{"compound": "RbGd2H2O2", "space_group": "P63/mmc", "system": "(0001) surface, another cut", "method": "DFT-r2SCAN", "surface energy [J/m²]": 0.6}
{"compound": "K2F", "space_group": "P63/mmc", "system": "(10-12) surface", "method": "DFT-r2SCAN", "surface energy [J/m²]": 0.1}
{"compound": "Hf23TiO24N16", "space_group": "Pmm2", "system": "(101) surface", "method": "DFT-r2SCAN", "surface energy [J/m²]": 1.4}
{"compound": "cubic Sc2Ti2O7", "space_group": "Fd-3m, #227", "system": "(100) surface plane", "method": "DFT-r2SCAN", "remark": "perhaps lowered by a distortion", "surface energy [J/m²]": 1.2}
{"compound": "hexagonal NdB3N4", "space_group": "P-62c, #190", "system": "(10-14) surface plane", "method": "DFT-r2SCAN", "remark": "may be polar", "surface energy [J/m²]": 1.7}
{"compound": "tetragonal Cs3In2AlTe6", "space_group": "I4/mcm, #140", "system": "(213) surface plane", "method": "r²SCAN+rVV10", "surface energy [J/m²]": 0.3}
{"compound": "tetragonal Fe2Co3", "space_group": "I4/mmm, #139", "system": "(103) surface plane", "method": "DFT-r2SCAN", "surface energy [J/m²]": 2.9}
{"compound": "MgZn2-type ZrOs2", "system": "(11-22) surface plane", "method": "DFT-r2SCAN", "surface energy [J/m²]": 2.8}
{"compound": "orthorhombic Na2TeO4", "space_group": "Pbcn, #60", "system": "(101) surface plane", "method": "DFT-r2SCAN", "surface energy [J/m²]": 0.7}
{"compound": "rhombohedral BiSe", "space_group": "R3m, #160", "system": "(0001) surface plane", "method": "DFT (LDA)", "surface energy [J/m²]": 0.2}
{"compound": "monoclinic Ac2MgHfTe6", "space_group": "P21/c, #14", "system": "(110) surface plane", "method": "r²SCAN+rVV10", "surface energy [J/m²]": 0.6}
{"compound": "rhombohedral NaBa2SrCdAsS3", "space_group": "R3m, #160", "system": "(10-17) surface plane", "method": "DFT-r2SCAN", "surface energy [J/m²]": 0.4}
{"compound": "CdZnIn4Se4S4", "space_group": "F-43m", "system": "(311) surface", "method": "DFT-r2SCAN", "surface energy [J/m²]": 0.5}
{"compound": "monoclinic B14As3P11", "space_group": "C2, #5", "system": "(11-1) surface plane", "method": "r²SCAN+rVV10", "remark": "may be polar", "surface energy [J/m²]": 2.2}
{"compound": "orthorhombic ThB4O8", "space_group": "Pnma, #62", "system": "(100) surface plane", "method": "DFT-r2SCAN", "surface energy [J/m²]": 0.9}
{"compound": "trigonal Li4Ca4Si2S5", "space_group": "P-3m1, #164", "system": "(01-16) surface plane", "method": "DFT-r2SCAN", "surface energy [J/m²]": 0.7}
{"compound": "monoclinic BeAl2SnN4", "space_group": "Cm, #8", "system": "(021) surface plane", "method": "DFT-r2SCAN", "remark": "may be polar", "surface energy [J/m²]": 2.3}
{"compound": "Ti4Re2O", "space_group": "Fd-3m", "system": "(111) surface", "method": "DFT-r2SCAN", "surface energy [J/m²]": 2.3}
{"compound": "tetragonal LaIr2Ge2", "space_group": "P4/nmm, #129", "system": "(101) surface plane", "method": "DFT-r2SCAN", "surface energy [J/m²]": 1.4}
{"compound": "hexagonal Ti6N5", "space_group": "P63/mcm, #193", "system": "(11-22) surface plane", "method": "DFT-r2SCAN", "surface energy [J/m²]": 2.2}
{"compound": "BaSi2O2N2", "space_group": "Pbcn", "system": "(100) surface", "method": "DFT-r2SCAN", "surface energy [J/m²]": 0.7}
{"compound": "B-V2O5", "system": "(100) surface plane", "method": "r²SCAN+U+rVV10", "surface energy [J/m²]": 0.6}
{"compound": "tetragonal HfZr4Ge3", "space_group": "I4/mcm, #140", "system": "(112) surface plane", "method": "DFT-r2SCAN", "surface energy [J/m²]": 1.8}
{"compound": "orthorhombic Sr2NiO4", "space_group": "Pbam, #55", "system": "(021) surface plane, NSP calculation", "method": "DFT-r2SCAN", "remark": "perhaps lowered by a distortion", "surface energy [J/m²]": 0.7}
{"compound": "tetragonal Fe3AlSi2", "space_group": "P4/mmm, #123", "system": "(102) surface plane, NSP calculation", "method": "DFT-r2SCAN", "surface energy [J/m²]": 2.8}
{"compound": "tetragonal Y3SiN4F", "space_group": "I4/mcm, #140", "system": "(100) surface plane", "method": "DFT-r2SCAN", "surface energy [J/m²]": 1.7}
{"compound": "beta-PtO2", "space_group": "Pnnm", "system": "(120) surface", "method": "DFT-r2SCAN", "surface energy [J/m²]": 1.7}
{"compound": "Sc4RhSn4", "space_group": "C2/m", "system": "(11-5) surface", "method": "DFT-r2SCAN", "surface energy [J/m²]": 0.9}
{"compound": "tetragonal ordered Mg0.8Hg0.2S", "space_group": "I-4, #82", "system": "(210) surface plane", "method": "DFT-r2SCAN", "surface energy [J/m²]": 0.6}
{"compound": "monoclinic ordered MgIn0.5Al1.5Te2Se2", "space_group": "P2, #3", "system": "(011) surface plane", "method": "r²SCAN+rVV10", "surface energy [J/m²]": 0.5}
{"compound": "rhombohedral Y4AgSi3As2", "space_group": "R-3m, #166", "system": "(10-11) surface plane", "method": "DFT-r2SCAN", "surface energy [J/m²]": 1.2}
{"compound": "monoclinic Na2Co5O10", "space_group": "P21/m, #11", "system": "(010) surface plane", "method": "r²SCAN+U+rVV10", "remark": "may be polar", "surface energy [J/m²]": 1.1}